Computed values

When Sc$_2$MgSe$_4$ (R3m, #160) is calculated with SCAN+rVV10, the volume is 26.0 A^3/atom.